Simulation summary

| compound | method | remark | result |
|---|---|---|---|
| N on O's site in amorphous Ga-Zn oxide (Ga:Zn = 1:1) | HISS | a learned potential made the glass; not checked against measurements, and a related check on crystals missed | standard deviation over sites of the Fermi level at which charge states +1 and -1 have equal formation energy 0.32 eV; width (standard deviation) of the distribution over sites of VBM-referenced (+1/-1) transition levels 0.28 eV |
| amorphous InGaZnO₄ with one O atom replaced by Cl | HSE06 (relaxed in HSE06) | a learned potential made the glass; not checked against measurements; some of its traps are shallow in r2SCAN, and may ionise in a larger cell | standard deviation over sites of the Fermi level at which charge states +1 and -1 have equal formation energy 0.47 eV |